Calculated properties

When the (100) surface of GaMgAs in C2, #5 (slab thickness = 14.8 Å) is calculated with DFT-PBEsol, the surface energy is 0.55 J/m2.
When the (010) surface of In3GaPSb3 in Cm (4.4 Å film) is calculated with DFT-PBEsol, the surface energy is 0.41 J/m2.
When the (010) surface of GaInSe$_{3}$ in Cc, #9 (slab thickness = 11.9 Å) is calculated with DFT-HSE06, the surface energy is 0.29 J/m2.
We ran r2SCAN+rVV10 on the (010) surface of Al$_{3}$NiRh$_{2}$Zr$_{2}$Hf in Amm2, #38 (slab thickness = 6.1 Å) and found that its surface energy is 2.36 J/m2.
When the (010) surface of FeHfB$_{4}$ in Cmmm, #65 (slab thickness = 9.0 Å) is calculated with DFT-PBEsol, the surface energy is 3.18 J/m2.
We ran r2SCAN+D3(BJ)-ATM on the (11-20) surface of InAl2BAs4 in R3m (3.9 Å film) (remark: doubtful: it includes the strain energy of another functional's geometry) and found that its surface energy is 0.52 J/m2.
We ran r2SCAN+D3(BJ) on the (001) surface of TiVGe in P4/nmm (7.0 Å film) and found that its surface energy is 2.37 J/m2.
We ran DFT (LDA) on the (100) surface of Cu$_{2}$SiS$_{3}$ in Imm2, #44 (slab thickness = 10.9 Å) (remark: doubtful: it includes the strain energy of another functional's geometry) and found that its surface energy is 0.47 J/m2.
When the (001) surface of pyrite-type SnN$_{2}$ (slab thickness = 7.6 Å) is calculated with DFT-HSE06, the surface energy is 1.61 J/m2.
We ran DFT-PBEsol on the (001) surface of InPd$_{2}$Sb in P2$_{1}$/c, #14 (slab thickness = 6.1 Å) and found that its surface energy is 1.18 J/m2.
We ran r2SCAN+SOC on the (100) surface of Ag$_{2}$Pt$_{5}$Mg in I4/mmm, #139 (slab thickness = 9.8 Å) (remark: doubtful: it includes the strain energy of another functional's geometry) and found that its surface energy is 1.73 J/m2.
When the (110) surface of HfFeRhAl in F-43m (8.6 Å film) is calculated with DFT-r2SCAN (remark: doubtful: it includes the strain energy of another functional's geometry), the surface energy is 2.23 J/m2.
We ran r2SCAN+D3(BJ) on the (010) surface of NaCs$_{3}$Te$_{4}$ in Immm, #71 (slab thickness = 6.5 Å) (remark: doubtful: it includes the strain energy of another functional's geometry) and found that its surface energy is 0.26 J/m2.
We ran DFT-r2SCAN on the (001) surface of NiPd in C2/m, #12 (slab thickness = 4.3 Å) (remark: doubtful: it includes the strain energy of another functional's geometry) and found that its surface energy is 1.95 J/m2.
When the (100) surface of NaAgIn2Te4 in I-42m (16.0 Å film) is calculated with DFT-PBEsol, the surface energy is 0.51 J/m2.
When the (001) surface of CuRb$_{2}$Cl$_{2}$Br$_{2}$ in Cmce, #64 (slab thickness = 7.1 Å) is calculated with DFT (LDA) (remark: doubtful: it includes the strain energy of another functional's geometry), the surface energy is 0.21 J/m2.